DFT results

## monoclinic HfO2, sulfur dopant on an oxygen site adjacent to a strontium dopant on a hafnium site, q = +4, 3-coordinate O site, point group C1
HSE06 at r2SCAN's lattice results
mean separation of the defect's sulfur atom from 3 neighbouring oxygen atoms: 1.539 Å